Crystal & Case & Functional & Remark & Result \\
\hline
SiO$_{2}$(0001) (α-quartz, 9.7 geminal SiOH/nm²) & etch step (*O)Si(OH)3 + H2O(g) + H2O(g) → *OH + H2O(g) + Si(OH)4(g) (H2O breaking the last Si-O back bond, with a second H2O as the proton's relay; once the site has reacted with 1 H2O), in-plane cell area of 1.44 nm² & rev-vdW-DF2//r2SCAN+rVV10 & r2SCAN+rVV10 missed its lab check on barriers; a better way to the gas may need less; a higher saddle may lie on the way & overall E$_{a}$ (max. rise from any state to a later one, incl. desorption) 2.30 eV \\
Si(100)-(2×1):F with one F per dimer atom & etch step (*Si)2(*SiF)Si• + XeF2(g) → (*Si)2(*SiF)SiF + XeF(g) (the dangling bond taking F from XeF2), in-plane cell area of 1.18 nm² & HSE06-D3(BJ)//r2SCAN+rVV10 & this method missed its lab check on barriers; no saddle was found; semilocal DFT tends to lower or remove radicals' barriers; the barrier from the intact adsorbed state is unknown & overall E$_{a}$ (max. rise from any state to a later one, incl. desorption) 0.16 eV \\
HfO$_{2}$($\bar{1}$11) (monoclinic phase, bare surface) & etch step *Hf + *OH + HBr(g) → *Hf-Br + H2O(g) (HBr turning OH into H2O; once the site has reacted with 1 HBr), cell area 1.31 nm² & r2SCAN+rVV10 & not checked against measurements; other bonds change too & overall activation barrier including product desorption (maximum energy increase from any state to a subsequent one) 0.73 eV \\
outward hopping of atomic B at the Rh(111) facet & 1.8 boron atoms per square nanometer, reaching the best surface site from the best buried site no deeper than 2.15 Å & BEEF-vdW on rescaled rev-vdW-DF2 geometries & not checked against measurements & overall barrier height excluding zero-point energy 1.53 eV \\
F-covered Ir(111) (1.0 F atoms per nm² on the terrace) & etch step *IrF4 + *F → IrF5(g) (the Ir is an adatom, and takes F from the terrace), cell area 1.02 nm² & rev-vdW-DF2//r2SCAN+rVV10 & not checked against measurements; a higher saddle may lie on the way; other bonds change too; the open-shell product is less sure & overall activation barrier including product desorption (maximum energy increase from any state to a subsequent one) 3.61 eV \\
migration of atomic hydrogen out toward the stepped (321) face of molybdenum & H_sub → H_ads between lowest-energy sites, starting depth ≤ 2.15 Å, weakest-bound of 6 adatoms per cell (10.8 nm⁻²), the rest coadsorbed & rev-vdW-DF2 & not checked against measurements; a lower route may have been missed & overall barrier height excluding zero-point energy 0.26 eV; barrier zero-point correction ΔZPE -0.03 eV; frequency prefactor evaluated at 300 °C 1e+13 s⁻¹ \\